Computed values

Zn4Rh5Si (P4/mmm, no. 123) | SevenNet-0 (machine-learned potential) | elastic stiffness coefficient c44: 61.18 GPa | Voigt-Reuss-Hill Poisson ratio ν_VRH: 0.369 | polycrystalline longitudinal elastic wave velocity vl: 5.240 km/s | vt (polycrystal): 2.387 km/s | Debye temperature from elastic constants: 334.9 K
KRhSe2 (C2/m) | DFT-PBEsol | elastic stiffness coefficient c44: 27.17 GPa | Voigt-Reuss-Hill Poisson ratio ν_VRH: 0.276 | polycrystalline longitudinal elastic wave velocity vl: 4.253 km/s | vt (polycrystal): 2.366 km/s | Debye temperature from elastic constants: 277.6 K
K3H2Cl (P-3m1, no. 164) | HISS | elastic stiffness coefficient c44: 11.98 GPa | Voigt-Reuss-Hill Poisson ratio ν_VRH: 0.226 | polycrystalline longitudinal elastic wave velocity vl: 4.148 km/s | vt (polycrystal): 2.469 km/s | Debye temperature from elastic constants: 275.8 K
AgCaAsO4 (I-4, no. 82) | MACE-MPA-0 (machine-learned potential) | elastic stiffness coefficient c44: 9.45 GPa | Voigt-Reuss-Hill Poisson ratio ν_VRH: 0.404 | polycrystalline longitudinal elastic wave velocity vl: 4.017 km/s | vt (polycrystal): 1.610 km/s | Debye temperature from elastic constants: 203.4 K
PbCs2Cl2At2 (I4/mmm, no. 139) | PET-MAD-S 1.6 (machine-learned potential) | elastic stiffness coefficient c44: 6.00 GPa | Voigt-Reuss-Hill Poisson ratio ν_VRH: 0.235
LaHCl2 (R3m, no. 160) | PET-OMAD-S+D3(BJ) (machine-learned potential) | elastic stiffness coefficient c44: 7.75 GPa | Voigt-Reuss-Hill Poisson ratio ν_VRH: 0.260
ZnRu2O6 (P42/mnm, no. 136) | MACE-MPA-0 (machine-learned potential) | elastic stiffness coefficient c44: 64.34 GPa | Voigt-Reuss-Hill Poisson ratio ν_VRH: 0.346
Zr3O2 (R-3c, no. 167) | SevenNet-l3i5 (machine-learned potential) | elastic stiffness coefficient c44: 62.27 GPa | Voigt-Reuss-Hill Poisson ratio ν_VRH: 0.371 | polycrystalline longitudinal elastic wave velocity vl: 6.706 km/s | vt (polycrystal): 3.034 km/s | Debye temperature from elastic constants: 417.1 K
Ag4Pd4Pt (I4/mmm, no. 139) | PET-OMAD-S (machine-learned potential) | elastic stiffness coefficient c44: 79.39 GPa | Voigt-Reuss-Hill Poisson ratio ν_VRH: 0.352 | polycrystalline longitudinal elastic wave velocity vl: 4.253 km/s | vt (polycrystal): 2.034 km/s | Debye temperature from elastic constants: 273.8 K
Ti4PdZn (P4/mmm) | PET-OMat-S (machine-learned potential) | elastic stiffness coefficient c44: 88.84 GPa | Voigt-Reuss-Hill Poisson ratio ν_VRH: 0.350 | polycrystalline longitudinal elastic wave velocity vl: 5.223 km/s | vt (polycrystal): 2.509 km/s | Debye temperature from elastic constants: 331.4 K
MgSc4AgZn2 (R-3m) | MACE-MPA-0 (machine-learned potential) | elastic stiffness coefficient c44: 25.89 GPa | Voigt-Reuss-Hill Poisson ratio ν_VRH: 0.284 | polycrystalline longitudinal elastic wave velocity vl: 4.765 km/s | vt (polycrystal): 2.618 km/s | Debye temperature from elastic constants: 319.2 K
PbCdP2 (I-42d, no. 122) | DFT-PBEsol | elastic stiffness coefficient c44: 35.08 GPa | highest Γ-point phonon frequency of the simulation cell: 308.8 cm^-1 | Voigt-Reuss-Hill Poisson ratio ν_VRH: 0.308 | polycrystalline longitudinal elastic wave velocity vl: 3.916 km/s | vt (polycrystal): 2.063 km/s | Debye temperature from elastic constants: 230.7 K
InCdSbSe (R3m, no. 160) | PET-OMat-S (machine-learned potential) | elastic stiffness coefficient c44: 14.22 GPa | Voigt-Reuss-Hill Poisson ratio ν_VRH: 0.306 | polycrystalline longitudinal elastic wave velocity vl: 3.351 km/s | vt (polycrystal): 1.773 km/s | Debye temperature from elastic constants: 183.2 K
Al4Ir5W (P4/mmm, no. 123) | PET-OMat-S (machine-learned potential) | elastic stiffness coefficient c44: 152.0 GPa | Voigt-Reuss-Hill Poisson ratio ν_VRH: 0.270 | polycrystalline longitudinal elastic wave velocity vl: 5.358 km/s | vt (polycrystal): 3.006 km/s | Debye temperature from elastic constants: 413.3 K
Au3BaGe (P4/nmm, no. 129) | PET-MAD-S 1.6 (machine-learned potential) | elastic stiffness coefficient c44: 32.37 GPa | Voigt-Reuss-Hill Poisson ratio ν_VRH: 0.331 | polycrystalline longitudinal elastic wave velocity vl: 2.988 km/s | vt (polycrystal): 1.502 km/s | Debye temperature from elastic constants: 174.8 K
ZnMg2Ba3 (P4/mmm, no. 123) | MACE-MPA-0 (machine-learned potential) | elastic stiffness coefficient c44: 18.67 GPa | Voigt-Reuss-Hill Poisson ratio ν_VRH: 0.208 | polycrystalline longitudinal elastic wave velocity vl: 3.175 km/s | vt (polycrystal): 1.929 km/s | Debye temperature from elastic constants: 187.8 K